Q: What does r2SCAN give for H at the Σ7 (321)[-111] symmetric tilt grain boundary in fcc Cu (interstitial, 1.05 solute atoms per nm²)?
A: The shortest H-Cu contact is 1.68 Å, the Bader charge of the H solute is -0.28 e and the increase in normal expansion over the pure, solute-free grain boundary is 0.01 Å.